Computed values

cubic CoFe in Pm-3m, under an applied pressure of 6 GPa
functional: PBEsol
magnetic moment per atom: 2.2 μB/atom
lab value: CoFe (Pm-3m) at ambient pressure: saturation moment per atom 2.4 μB (nearly complete atomic order)

VSnSe4, ultrathin sheet, uniaxial strain of -2% parallel to the shortest primitive vector
functional: PBE
magnetic moment per atom: 0.0 μB/atom

trigonal Co2Ni in P-3m1
functional: LDA
magnetic moment per atom: 1.2 μB/atom

CoNiCu2 in R-3m
functional: LDA
magnetic moment per atom: 0.4 μB/atom

orthorhombic Fe3CoB2 in Fmm2, ε_biax = +1.6% in the (010) plane
functional: r²SCAN
magnetic moment per atom: 1.3 μB/atom

NiWO4 in P2/c
functional: PBEsol
magnetic moment per atom: 0.3 μB/atom

rutile NiF2 in P42/mnm, -0.8% biaxial strain in the (001) plane
functional: r²SCAN
magnetic moment per atom: 0.0 μB/atom

trigonal Ge2VSbTe5 in P3m1
functional: LDA
magnetic moment per atom: 0.2 μB/atom

Fe2ScIn3S8 in R-3m, -0.75% biaxial strain in the (0001) plane
functional: PBE
magnetic moment per atom: 0.6 μB/atom

monoclinic VTiNbO6 in Cm
functional: PBE
magnetic moment per atom: 0.2 μB/atom

KNaFeF4 in I4mm, at 3 GPa
functional: vdW-DF2
magnetic moment per atom: 0.0 μB/atom

tetragonal Ba2NiCrO6 in P4/mmm
functional: HSE06
magnetic moment per atom: 0.2 μB/atom

tetragonal LuCoF6 in P4_2/mcm
functional: PBE+U
magnetic moment per atom: 0.5 μB/atom

tetragonal PtNiCo2 in P4mm
functional: PBEsol
magnetic moment per atom: 1.1 μB/atom

cubic Cs2VPbCl6 in Fm-3m, at the lattice parameters of Cs2VPbBr6
functional: PBE
magnetic moment per atom: 0.3 μB/atom

cubic NdS in Fm-3m
functional: LDA
magnetic moment per atom: 1.9 μB/atom